According to PBEsol, a (100)-oriented surface of PtNiGeSi (Pmn2$_1$) (7.0 Å thin film) has a N(E) within ~0.2 eV of E$_F$ of 0.467 states/eV per atom.